Simulation summary

crystal & case & method & remark & ΔEB(O 1s, initial state) with respect to the pristine-film O average [eV] & initial-state chemical shift of the O 1s XPS binding energy from the same atom's defect-free value [eV] \\
\hline
amorphous In-Zn oxide (In:Zn = 1:2) & O atom (bonded to 4 In; 2.49 Å from the defect) at an O vacancy holding one H (charge +1; as H on metal; the missing O was bonded to 2 In and 2 Zn; nearest metals Zn at 1.9 Å, In at 2.1 Å, In at 2.2 Å, Zn at 2.7 Å and Zn at 3.4 Å) & r²SCAN & not checked against measurements; a learned potential made the glass; includes a lasting rearrangement of the glass; without the cell's charged background, about 0.2 eV higher per unit of positive charge; with the core hole its sign may differ & 0.09 & 0.18 \\
amorphous indium gallium zinc oxide with an atomic ratio of In:Ga:Zn = 3:1:1 & O atom (bonded to 3 In and 1 Zn; 3.55 Å from the defect) at interstitial H (charge +1; as a hydroxyl; nearest metals Ga at 2.4 Å, Zn at 2.4 Å, Zn at 2.7 Å, In at 3.0 Å and In at 3.2 Å) & r²SCAN & not checked against measurements; a learned potential made the glass; without the cell's charged background, about 0.2 eV higher per unit of positive charge; with the core hole its sign may differ & 0.10 & 0.01 \\
non-crystalline In-Ga oxide of metal composition In:Ga = 1:2 & O atom (bonded to 1 In and 2 Ga; 3.44 Å from the defect) at interstitial H (charge +1; as a hydroxyl; nearest metals Ga at 2.3 Å, Ga at 2.7 Å, In at 2.7 Å, Ga at 2.8 Å and Ga at 2.9 Å) & r²SCAN & not checked against measurements; a learned potential made the glass; includes a lasting rearrangement of the glass; without the cell's charged background, about 0.2 eV higher per unit of positive charge; with the core hole its sign may differ & 0.45 & 0.01 \\
amorphous indium gallium zinc oxide with an atomic ratio of In:Ga:Zn = 1:2:1 & O atom (bonded to 2 In and 1 Ga; 3.90 Å from the defect) at an O vacancy with one H 3.9 Å away (charge -1; as H on metal; the missing O was bonded to 2 Ga and 1 Zn; the metals nearest to the vacant site are Ga at 1.3 Å, Ga at 2.1 Å, In at 2.1 Å, Ga at 3.3 Å and Ga at 3.4 Å) & r²SCAN & not checked against measurements; a learned potential made the glass; metals trap two of the electrons, and in HSE06 such forms are almost never as stable as charge +1; without the cell's charged background, about 0.2 eV higher per unit of positive charge; with the core hole its sign may differ & -0.53 & -0.02 \\
amorphous InGaZnO4 (cooled at 3 K/ps) & O atom (bonded to 2 Ga and 1 Zn; 3.79 Å from the defect) at an O vacancy with one H 2.9 Å away (charge -1; as H on metal; the missing O was bonded to 3 In; the metals nearest to the vacant site are In at 1.9 Å, In at 1.9 Å, In at 2.0 Å, Zn at 2.9 Å and Ga at 3.5 Å) & r²SCAN & not checked against measurements; a learned potential made the glass; metals trap two of the electrons, and in HSE06 such forms are almost never as stable as charge +1; includes a lasting rearrangement of the glass; without the cell's charged background, about 0.2 eV higher per unit of positive charge; with the core hole its sign may differ & 0.06 & -0.25 \\
non-crystalline In-Zn oxide of metal composition In:Zn = 1:1 & O atom (bonded to 1 In and 3 Zn; 3.92 Å from the defect) at an O vacancy holding two H (charge +2; as one H on metal and a hydroxyl; the missing O was bonded to 3 In and 1 Zn; nearest metals Zn at 1.8 Å, In at 2.2 Å, In at 2.3 Å, In at 2.8 Å and In at 3.0 Å) & r²SCAN & not checked against measurements; a learned potential made the glass; without the cell's charged background, about 0.2 eV higher per unit of positive charge; with the core hole its sign may differ & -0.20 & 0.10 \\
non-crystalline In-Zn oxide of metal composition In:Zn = 5:1 & O atom (of a hydroxyl; neighbours Zn at 2.25 Å (which has 4 O), In at 2.25 Å (4 O), In at 2.40 Å (6 O); H at 0.973 Å; 0.97 Å from the defect) at interstitial H (charge -1; as a hydroxyl; nearest metals Zn at 2.5 Å, Zn at 2.7 Å, In at 2.8 Å, In at 2.8 Å and In at 2.9 Å) & r²SCAN & not checked against measurements; a learned potential made the glass; it may ionize in a larger cell; metals trap two of the electrons, and in HSE06 such forms are almost never as stable as charge +1; without the cell's charged background, about 0.2 eV higher per unit of positive charge; with the core hole its sign may differ & 0.96 & 0.52 \\
amorphous indium gallium zinc oxide with an atomic ratio of In:Ga:Zn = 5:1:6 & O atom (bonded to 1 In and 3 Zn; 2.97 Å from the defect) at an O vacancy holding one H (charge +1; as H on metal; the missing O was bonded to 2 In and 2 Zn; nearest metals In at 1.8 Å, In at 2.1 Å, Zn at 2.4 Å, Zn at 2.7 Å and Zn at 2.9 Å) & r²SCAN & not checked against measurements; a learned potential made the glass; includes a lasting rearrangement of the glass; without the cell's charged background, about 0.2 eV higher per unit of positive charge; with the core hole its sign may differ & -0.14 & 0.11 \\
amorphous Ga2O3 & O atom (bonded to 4 Ga; 3.25 Å from the defect) at an O vacancy holding one H (charge -1; as H on metal; the missing O was bonded to 3 Ga; nearest metals Ga at 2.0 Å, Ga at 2.0 Å, Ga at 2.6 Å, Ga at 2.7 Å and Ga at 3.0 Å) & r²SCAN & not checked against measurements; a learned potential made the glass; metals trap two of the electrons; without the cell's charged background, about 0.2 eV higher per unit of positive charge; with the core hole its sign may differ & -0.15 & -0.04 \\
amorphous indium gallium zinc oxide with an atomic ratio of In:Ga:Zn = 2:3:1 & O atom (bonded to 2 In and 1 Ga; 3.17 Å from the defect) at an O vacancy (charge 0; the missing O was bonded to 1 In, 2 Ga and 1 Zn; nearest metals In at 1.6 Å, Ga at 1.7 Å, Ga at 2.3 Å, Zn at 2.8 Å and Ga at 3.4 Å) & r²SCAN & not checked against measurements; a learned potential made the glass; with the core hole its sign may differ & -0.66 & -0.16 \\
amorphous In-Ga-Zn oxide (In:Ga:Zn = 1:1:2) & O atom (bonded to 1 Ga and 3 Zn; 3.42 Å from the defect) at an O vacancy (charge +2; the missing O was bonded to 4 Zn; nearest metals Zn at 2.2 Å, Zn at 2.5 Å, Zn at 2.6 Å, Ga at 3.3 Å and Ga at 3.6 Å) & r²SCAN & not checked against measurements; a learned potential made the glass; without the cell's charged background, about 0.2 eV higher per unit of positive charge; with the core hole its sign may differ & 0.30 & 0.12 \\
non-crystalline Ga-Zn oxide of metal composition Ga:Zn = 1:1 & O atom (bonded to 2 Ga and 1 Zn; 2.41 Å from the defect) at interstitial H (charge -1; as a hydroxyl; nearest metals Zn at 2.4 Å, Zn at 2.5 Å, Ga at 2.6 Å, Ga at 2.8 Å and Zn at 3.0 Å) & r²SCAN & not checked against measurements; a learned potential made the glass; metals trap two of the electrons; includes a lasting rearrangement of the glass; without the cell's charged background, about 0.2 eV higher per unit of positive charge; with the core hole its sign may differ & -0.42 & 0.09 \\
amorphous indium gallium zinc oxide with an atomic ratio of In:Ga:Zn = 3:2:1 & O atom (bonded to 3 In; 3.43 Å from the defect) at an O vacancy (charge +2; the missing O was bonded to 1 In, 2 Ga and 1 Zn; nearest metals In at 2.3 Å, Zn at 2.4 Å, Ga at 2.6 Å, Ga at 2.7 Å and Ga at 3.1 Å) & r²SCAN & not checked against measurements; a learned potential made the glass; without the cell's charged background, about 0.2 eV higher per unit of positive charge; with the core hole its sign may differ & -0.50 & 0.14 \\
amorphous indium gallium zinc oxide with an atomic ratio of In:Ga:Zn = 10:1:1 & O atom (bonded to 3 In and 1 Zn; 3.45 Å from the defect) at an O vacancy holding two H (charge +2; as one H on metal and a hydroxyl; the missing O was bonded to 2 In and 1 Ga; nearest metals Ga at 1.8 Å, In at 2.0 Å, In at 2.3 Å, In at 3.2 Å and In at 3.5 Å) & r²SCAN & not checked against measurements; a learned potential made the glass; without the cell's charged background, about 0.2 eV higher per unit of positive charge; with the core hole its sign may differ & 0.25 & 0.22 \\
amorphous In-Ga oxide (In:Ga = 2:1) & O atom (bonded to 1 In and 2 Ga; to 2 In and 2 Ga without the defect; 2.89 Å from the defect) at an O vacancy (charge 0; the missing O was bonded to 2 In and 1 Ga; nearest metals Ga at 1.5 Å, In at 1.9 Å, In at 2.4 Å, In at 3.2 Å and Ga at 3.3 Å) & r²SCAN & not checked against measurements; a learned potential made the glass; with the core hole its sign may differ & 0.33 & -0.08 \\
non-crystalline Ga-Zn oxide of metal composition Ga:Zn = 5:1 & O atom (bonded to 3 Ga; 3.15 Å from the defect) at an O vacancy (charge +2; the missing O was bonded to 3 Ga; nearest metals Ga at 2.1 Å, Ga at 2.6 Å, Ga at 2.7 Å, Ga at 2.9 Å and Ga at 3.8 Å) & r²SCAN & not checked against measurements; a learned potential made the glass; includes a lasting rearrangement of the glass; without the cell's charged background, about 0.2 eV higher per unit of positive charge; with the core hole its sign may differ & 0.18 & 0.40 \\